| crystal | system | method | remark | smallest-magnitude principal value of the ¹¹B hyperfine tensor [MHz] | middle ¹¹B hyperfine tensor eigenvalue (ordered by magnitude) [MHz] | ¹¹B hyperfine tensor eigenvalue of largest magnitude [MHz] | core contribution to A_iso(¹¹B) [MHz] |
|---|---|---|---|---|---|---|---|
| hexagonal BN | (Hᵢ + N(B)) complex, at the measured lattice, charge -2, spin 1/2, about C1 symmetry, nucleus: B with 3 N at 1.43 to 1.44 Å, 2.39 Å from the atom with the most spin | DFT-HSE06 | in a test radical the isotropic part was over 25% off the all-electron value | 23.6 | 24.1 | 40.6 | -1.65 |